DFT results

Crystal  System  Functional  Remark  Result
MgSiO3 glass  reaction Si-O + NH3 → Si-NH2 + H-O of one molecule with one Si-O bond, mean over 3 typical bonds  r²SCAN+rVV10  barely checked against measurements; a learned potential made the glass; probably about 0.2 eV too low, to judge by coupled cluster on molecules; the search is unsure in glasses with a metal; at some sites the attacked bond doesn't fully break  saddle-point energy (isolated molecule + pristine glass taken as zero) 2.57 eV
CH2-bridged OSG (SiCOH) with CH2 at 25% of the bridging sites (modeled as Si32C16O48H32)  reaction Si-O + H2 → Si-H + H-O of one molecule with one Si-O bond, at one 1.63 Å bond picked as typical, with the attacked Si bonded to 4 O, and the leaving O to 2 Si at an angle of 128° to the bond  PBE0-D3(BJ) on r²SCAN+rVV10 geometries  barely checked against measurements; the glass is a bond-switching model; probably about 0.2 eV too low, to judge by coupled cluster on molecules  saddle-point energy (isolated molecule + pristine glass taken as zero) 2.63 eV; activation energy E_a from the lowest-energy pre-reaction state at the bond 2.76 eV
wurtzite CoO(0001) with 5.7 bridging OH per nm² (a model of cobalt's native oxide)  reaction O-H* + Hf(NMe2)4 → O-Hf(NMe2)3* + HNMe2 (Hf(NMe2)4 = tetrakis(dimethylamido)hafnium) at a full inhibitor layer of butanethiol (bound by BuSH + OH* → C4H9S* + H2O; 5.7 per nm²), less one molecule per cell,, 1.40 nm² cell  r²SCAN+rVV10  not checked against measurements; from a constrained structure, not a true saddle  E_TS relative to the separated reactants 2.88 eV; activation barrier from the adsorbed state 3.45 eV
β-Si3N4(0001) surface with OH and NH densities of 6.0 and 6.0 nm⁻², respectively  reaction [C4H12NSi]* + Ru(tmm)(CO)3 → [C4H12NSi]Ru(tmm)(CO)2* + CO (Ru(tmm)(CO)3 = tricarbonyl(trimethylenemethane)ruthenium) at a full inhibitor layer of bis(dimethylamino)dimethylsilane (bound by SiMe2(NMe2)2 + H* → SiC4H12N* + C2H7N; 2.0 per nm²), less one molecule per cell,, 1.50 nm² cell  ωB97M-V//r²SCAN+rVV10  not checked against measurements; an unconfirmed saddle; the slab has a lower form  E_TS relative to the separated reactants 1.59 eV; activation barrier from the adsorbed state 2.36 eV
bare W(110) slab  reaction MoCl5 → MoCl4* + Cl* at a full inhibitor layer of trichloro(propyl)silane (bound by Si(nPr)Cl3 → SiC3H7* + 3 Cl*; 1.3 per nm²), 1.48 nm² cell  rev-vdW-DF2//r²SCAN+rVV10  not checked against measurements; from a constrained structure, not a true saddle; the inhibitors move aside, over an unknown barrier  E_TS relative to the separated reactants -5.13 eV; shift of the transition-state energy by the inhibitor, inhibited less uninhibited surface, each at its best site 1.01 eV
a-Al2O3 slab with 7.2 surface OH per nm²  reaction O-H* + MoO2Br2 → O-MoO2Br* + HBr at a full inhibitor layer of acetic acid (bound by AcOH + OH* → C2H3O2* + H2O; 5.4 per nm²), 1.11 nm² cell  rev-vdW-DF2//r²SCAN+rVV10  not checked against measurements; one patch of a glass that a learned potential made; the reference layer relaxed to a lower form; the slab has a lower form  E_TS relative to the separated reactants 1.08 eV; activation barrier from the adsorbed state 1.78 eV; shift of the transition-state energy by the inhibitor, inhibited less uninhibited surface, each at its best site 1.84 eV; energy of the separated products relative to the separated reactants 1.18 eV
bare Ru(0001) slab  reaction MoCl5 → MoCl4* + Cl* at a full inhibitor layer of aniline (bound by aniline → C6H6N* + ½ H2; 1.9 per nm²), 1.57 nm² cell  optB88-vdW//r²SCAN+rVV10  not checked against measurements; an unconfirmed saddle; the inhibitors move aside, over an unknown barrier  E_TS relative to the separated reactants -4.03 eV; shift of the transition-state energy by the inhibitor, inhibited less uninhibited surface, each at its best site 0.93 eV
amorphous SiO2 with 4.1 OH per nm²  reaction O-H* + Ru(EtCp)2 → O-Ru(EtCp)* + EtCpH (Ru(EtCp)2 = bis(ethylcyclopentadienyl)ruthenium) at a full inhibitor layer of pivalic acid (bound by tBuCOOH + OH* → C5H9O2* + H2O; 2.8 per nm²), 1.45 nm² cell  HSE06-D3(BJ)//r²SCAN+rVV10  not checked against measurements; one patch of a glass that a learned potential made; the slab has a lower form  E_TS relative to the separated reactants 2.90 eV; activation barrier from the adsorbed state 3.55 eV; reaction energy from the separated reactants to the adsorbed products 2.20 eV; energy of the separated products relative to the separated reactants 2.07 eV
bare TiN(100)  reaction Ru(EtCp)2 → C14H17Ru* + H* (by C-H scission, on the surface's metal atoms; Ru(EtCp)2 = bis(ethylcyclopentadienyl)ruthenium) at a full inhibitor layer of thiophene (bound by thiophene → C4H3S* + ½ H2; 3.9 per nm²), less one molecule per cell,, 1.78 nm² cell  rev-vdW-DF2//r²SCAN+rVV10  not checked against measurements; from a constrained structure, not a true saddle  E_TS relative to the separated reactants 0.27 eV; activation barrier from the adsorbed state 1.27 eV; shift of the transition-state energy by the inhibitor, inhibited less uninhibited surface, each at its best site -0.21 eV
a-HfO2 slab with 6.7 surface OH per nm²  reaction O-H* + Ru(EtCp)2 → O-Ru(EtCp)* + EtCpH (Ru(EtCp)2 = bis(ethylcyclopentadienyl)ruthenium) at a full inhibitor layer of butanethiol (bound by BuSH + OH* → C4H9S* + H2O; 3.3 per nm²), 1.19 nm² cell  optB88-vdW//r²SCAN+rVV10  not checked against measurements; from a constrained structure, not a true saddle; one patch of a glass that a learned potential made  E_TS relative to the separated reactants 0.64 eV; activation barrier from the adsorbed state 1.67 eV; shift of the transition-state energy by the inhibitor, inhibited less uninhibited surface, each at its best site 0.24 eV
bare Pt(111) slab  reaction Mo(cht)(CO)3 → Mo(cht)(CO)2* + CO* (Mo(cht)(CO)3 = tricarbonyl(cycloheptatriene)molybdenum), 1.07 nm² cell  rev-vdW-DF2//r²SCAN+rVV10  r2SCAN+rVV10 missed its lab check on barriers; its electronic state is in doubt  E_TS relative to the separated reactants -2.93 eV
bare Cu(111) slab  reaction Ru(EtCp)2 → C14H17Ru* + H* (by C-H scission; Ru(EtCp)2 = bis(ethylcyclopentadienyl)ruthenium) at a full inhibitor layer of methanethiol (bound by MeSH → CH3S* + ½ H2; 6.1 per nm²), less one molecule per cell,, 1.48 nm² cell  r²SCAN+rVV10  not checked against measurements; an unconfirmed saddle; the inhibitors move aside, over an unknown barrier  E_TS relative to the separated reactants 0.87 eV; activation barrier from the adsorbed state 1.78 eV; shift of the transition-state energy by the inhibitor, inhibited less uninhibited surface, each at its best site 0.92 eV
hydroxylated m-ZrO2(-111) slab carrying 4.5 bridging OH per nm²  reaction O-H* + Ru(tmm)(CO)3 → O-Ru(CO)3(tmm·H)* (Ru(tmm)(CO)3 = tricarbonyl(trimethylenemethane)ruthenium) at a full inhibitor layer of acetic acid (bound by AcOH + OH* → C2H3O2* + H2O; 4.5 per nm²), less one molecule per cell,, 1.33 nm² cell  r²SCAN+rVV10  not checked against measurements  E_TS relative to the separated reactants 1.08 eV; activation barrier from the adsorbed state 1.99 eV; shift of the transition-state energy by the inhibitor, inhibited less uninhibited surface, each at its best site 0.85 eV; reaction energy from the separated reactants to the adsorbed products 0.14 eV
bare Mo(110) slab  reaction [O]* + MoO2Cl2 → Cl* + [O]MoO2Cl* at a full inhibitor layer of butanoic acid (bound by nPrCOOH → C4H7O* + O* + ½ H2; 3.9 per nm²), 1.54 nm² cell  rev-vdW-DF2//r²SCAN+rVV10  not checked against measurements  E_TS relative to the separated reactants -0.27 eV; activation barrier from the adsorbed state 0.62 eV; reaction energy from the separated reactants to the adsorbed products -1.47 eV; energy of the separated products relative to the separated reactants 3.25 eV
phosphosilicate glass with one P to eight Si (modelled as Si32P4O74)  reaction Si-O + HBr → Si-Br + H-O of one molecule with one Si-O bond, at one 1.63 Å bond picked for a low transition state, with the attacked Si bonded to 4 O, and the leaving O to 2 Si at an angle of 126° to the bond  PBE0-D3(BJ) on r²SCAN+rVV10 geometries  barely checked against measurements; the glass is a bond-switching model; probably about 0.2 eV too low, to judge by coupled cluster on molecules; the attacked bond doesn't fully break  saddle-point energy (isolated molecule + pristine glass taken as zero) 0.68 eV; activation energy E_a from the lowest-energy pre-reaction state at the bond 1.06 eV
a-SiCN:H (39 at.% H, Si36N22C28H54)  reaction Si-N + H2 → Si-H + H-N of one molecule with one Si-N bond, at one 1.77 Å bond picked as typical, with the attacked Si bonded to 1 N and 3 C, and the leaving N to 3 Si at angles of 113° and 119° to the bond  r²SCAN on r²SCAN+rVV10 geometries  barely checked against measurements; the glass is a bond-switching model; probably about 0.2 eV too low, to judge by coupled cluster on molecules; the highest of 2 saddles  saddle-point energy (isolated molecule + pristine glass taken as zero) 2.74 eV; activation energy E_a from the lowest-energy pre-reaction state at the bond 2.75 eV
Cu2O(100) with 5.6 bridging OH per nm² (a model of copper's native oxide)  reaction O-H* + MoCl5 → O-MoCl4* + HCl at a full inhibitor layer of ethanol (bound by EtOH + OH* → C2H5O* + H2O; 5.6 per nm²), less one molecule per cell,, 1.43 nm² cell  optB88-vdW//r²SCAN+rVV10  not checked against measurements; an unconfirmed saddle  E_TS relative to the separated reactants -0.63 eV; activation barrier from the adsorbed state 0.79 eV; shift of the transition-state energy by the inhibitor, inhibited less uninhibited surface, each at its best site 1.10 eV
SiN:H (Si-rich, amorphous, H content 13 at.%, model Si52N56H16)  reaction Si-N + NH3 → Si-NH2 + H-N of one molecule with one Si-N bond, at one 1.75 Å bond picked for a low transition state, with the attacked Si bonded to 3 N and 1 Si, and the leaving N to 1 H and 2 Si at angles of 109° and 123° to the bond  rev-vdW-DF2 on r²SCAN+rVV10 geometries  barely checked against measurements; the glass is a bond-switching model; probably about 0.2 eV too low, to judge by coupled cluster on molecules; the attacked bond doesn't fully break  saddle-point energy (isolated molecule + pristine glass taken as zero) 0.30 eV; activation energy E_a from the lowest-energy pre-reaction state at the bond 1.17 eV
a-TiO2 slab with 4.1 surface OH per nm²  reaction O-[C4H12NSi]* + Ti(NMe2)4 → O-Ti(NMe2)3* + [C4H12NSi]NMe2* (Ti(NMe2)4 = tetrakis(dimethylamido)titanium) at a full inhibitor layer of bis(dimethylamino)dimethylsilane (bound by SiMe2(NMe2)2 + H* → SiC4H12N* + C2H7N; 2.0 per nm²), 1.46 nm² cell  optB88-vdW//r²SCAN+rVV10  not checked against measurements; from a constrained structure, not a true saddle; one patch of a glass that a learned potential made; the true top may be higher  E_TS relative to the separated reactants 0.14 eV; activation barrier from the adsorbed state 1.30 eV
α-AlF3(11-20)  ligand transfer F* + TiCl4 → Cl* + TiFCl3, which hands Cl to a top Al atom (originally bonded to 5 F), 1.39 nm² cell  rev-vdW-DF2//r²SCAN+rVV10  r2SCAN+rVV10 missed its lab check on barriers; a higher saddle may lie on the way; a lower path may exist  transition state energy with respect to the separated reactants -0.80 eV; reverse activation barrier relative to the adsorbed products 0.39 eV; effective barrier including desorption, defined as the largest rise from any state to a later state 1.31 eV
bare Co(0001)  reaction C6H6N* + H2O → aniline + OH* at a full inhibitor layer of aniline (bound by aniline → C6H6N* + ½ H2; 2.0 per nm²), 1.47 nm² cell  r²SCAN+rVV10  this method missed its lab check on layers' densities and losses; an unconfirmed saddle; the reference surface isn't in its lowest form; the saddle covers only part of the step; the top comes before the co-reactant splits  E_TS relative to the separated reactants -0.39 eV